[PBE] 3C-SiC (F-43m), (110) surface, 13.9 Å film, hydrogen-capped: IP = 5.06 eV
[rVV10] rock-salt caesium chloride(001) (Fm-3m), 10.6 Å film: IP = 5.88 eV [observed: CsCl (Pm-3m): ionisation energy 7.71 eV (photoelectric threshold)]
[PBE0@PBE] 1T-hafnium(IV) sulfide, 2D slab, 3 layers: IP = 7.19 eV
[RPBE] lithium nitride hydride(110) (I4_1/a), 5.1 Å film: IP = 2.95 eV
[PBE] Ga3PAs2(11-20) (P3m1), 9.9 Å film: IP = 4.92 eV
[r2SCAN] Pb5Se4Te (R-3m), (11-20) surface, 8.7 Å film: IP = 4.89 eV
[BLYP] AlGaN2(110) (P4/mmm), 10.3 Å film: IP = 4.05 eV
[HSE06@PBE] strontiofluorite (strontium difluoride), (111)-oriented surface, 13.5 Å film: IP = 9.47 eV [observed: SrF2 (Fm-3m): ionisation energy 10.96 eV (printed as work function, counted from valence band top)]
[HSE06] low cristobalite (silicon(IV) oxide), (100)-oriented surface, 7.5 Å film: IP = 9.35 eV [observed: SiO2 (amorphous): ionisation energy 9.4 eV]
[HSE03] Bi2Sb2Se3Te3, neutral Se vacancy (site 2 of 3) in a sheet, 20-atom cell (remark: doubtful): IP = 5.14 eV
[PBEsol+D3(BJ)] 2H-SnS2 (P-3m1), sheet, 1 layer: IP = 6.68 eV [observed: SnS2 (P-3m1): ionisation energy 6.54 eV]
[LDA+SOC] WSSe (P-3m1), 2D slab, 5 layers (remark: doubtful): IP = 4.66 eV